We ran r2SCAN on HSE06 geometries on a Ru dopant on a Ga site in wurtzite GaN [#186] (charge -1, spin 2, about Cs symmetry, nucleus: Ga with 4 N at 1.90 to 1.96 Å, 3.24 Å from the atom with the most spin, mean of 2 alike) (remark: the ground state is unsure; the isotropic part lacks core polarization; in a test radical the isotropic part was over 25% off the all-electron value) and found that its isotropic hyperfine parameter a(⁶⁹Ga) is 3.38 MHz and its ⁶⁹Ga anisotropic hyperfine parameter b (A∥ = a + 2b) is -0.57 MHz.